Within r2SCAN, a (131) slab of NiPrGe₂ (Cmcm) (remark: on (131), nearest to Ni) is found to have an energy of CH4's fragments side by side in r2SCAN of 0.48 eV.
A (001) slab of Bi₃CoMg₄Na₄ (C2/m) was studied in r2SCAN (remark: on (001), C next to Co, H to Co, Mg and Na), where its energy of CH4's fragments side by side in r2SCAN equals -0.68 eV.
Within r2SCAN, the (110) surface of MgAl2SiN4 (Pmn21) (remark: on (110), C next to Al, H to N) is found to have an energy of CH4's fragments side by side in r2SCAN of -1.00 eV.
The (11-218) surface of SrO (P-3m1) was studied in r2SCAN (remark: on (1 1 −2 18), C next to Sr, H to O), where its energy of CH4's fragments side by side in r2SCAN equals -0.12 eV.
A (112̄0) slab of Pt₃TbH (R3m) was studied in r2SCAN (remark: on (11−20), next to Pt and Tb), where its energy of CH4's fragments side by side in r2SCAN equals -0.03 eV.
The (100) surface of Sr5N3 (C2/m) was studied in r2SCAN (remark: on (100), C next to Sr, H to N), where its energy of CH4's fragments side by side in r2SCAN equals -1.24 eV.
Within r2SCAN, the (131) surface of ThNiGe2 (Cmcm) (remark: on (131), C next to Th, H to Ni and Th) is found to have an energy of CH4's fragments side by side in r2SCAN of 0.95 eV.
A (110) slab of Cu₃Pr₃Sb₄ (I4̄3d) was studied in r2SCAN (remark: on (110), nearest to Cu and Sb), where its energy of CH4's fragments side by side in r2SCAN equals 0.20 eV.
Within r2SCAN, a (100) slab of ZrHfBa₂N₄ (I4̄) (remark: on (100), C next to Ba and Zr, H to N) is found to have an energy of CH4's fragments side by side in r2SCAN of -2.46 eV.
Within r2SCAN, a (0001) slab of InAsP₆ (R3m) (remark: on the InP3 side of (0001), nearest to In and P) is found to have an energy of CH4's fragments side by side in r2SCAN of 0.36 eV.
A (0001) slab of Cu₃RhH (P3m1) was studied in r2SCAN (remark: on the RhCu3 side of (0001), C next to Rh, H to Cu and Rh), where its energy of CH4's fragments side by side in r2SCAN equals 0.17 eV.
Within r2SCAN, a (112) slab of NiAcGe (I4₁md) (remark: on the Ni side of (112), nearest to Ni) is found to have an energy of CH4's fragments side by side in r2SCAN of -0.04 eV.
A (001) slab of Bi₁₉RhMg₂₀Ca₂Na₁₈ (P4) was studied in r2SCAN (remark: on the Na side of (001), C next to Na and Rh, H to Rh), where its energy of CH4's fragments side by side in r2SCAN equals -0.73 eV.
A (0001) slab of Al₆C₃N₂ (R3̄m) was studied in r2SCAN (remark: on (0001), C next to Al, H to C), where its energy of CH4's fragments side by side in r2SCAN equals 0.68 eV.
The (11-21) surface of La3RuPt2In3 (P-6) was studied in r2SCAN (remark: on the La2RuPt side of (11−21), next to La and Ru), where its energy of CH4's fragments side by side in r2SCAN equals -0.34 eV.
A (101̄0) slab of Ni₃MgB₂ (P6₂22) was studied in r2SCAN (remark: on the MgNi side of (10−10), next to Ni), where its energy of CH4's fragments side by side in r2SCAN equals -0.92 eV.
Within r2SCAN, a (011̄2) slab of VAlO₃ (R3̄) (remark: on (01−12), C next to V, H to O) is found to have an energy of CH4's fragments side by side in r2SCAN of 0.44 eV.
Within r2SCAN, the (11-22) surface of Sr6RhCu5As6 (P-62m) (remark: on the RhCu2As3 side of (11−22), next to Rh and Sr) is found to have an energy of CH4's fragments side by side in r2SCAN of -0.55 eV.
A (010) slab of CdAg₂SiSe₃S (Cm) was studied in r2SCAN (remark: on (010), C next to Ag and Cd, H to Se), where its energy of CH4's fragments side by side in r2SCAN equals 0.97 eV.
Within r2SCAN, a (112̄2) slab of GaPtZr (P6̄2c) (remark: on the Pt side of (11−22), nearest to Pt and Zr) is found to have an energy of CH4's fragments side by side in r2SCAN of -0.21 eV.
Within r2SCAN, the (210) surface of YbIrIn (Pnma) (remark: on (210), nearest to Ir) is found to have an energy of CH4's fragments side by side in r2SCAN of -0.19 eV.
Within r2SCAN, the (311) surface of DyMgCu4 (F-43m) (remark: on the MgCu3 side of (311), C next to Cu and Dy, H to Cu, Dy and Mg) is found to have an energy of CH4's fragments side by side in r2SCAN of -0.36 eV.
A (130) slab of Y₂CaO₄ (Cmcm) was studied in r2SCAN (remark: on (130), C next to Y, H to O), where its energy of CH4's fragments side by side in r2SCAN equals 0.22 eV.
Within r2SCAN, a (101̄1) slab of Be₂Y (P6/mmm) (remark: on (10−11), next to Be and Y) is found to have an energy of CH4's fragments side by side in r2SCAN of -0.88 eV.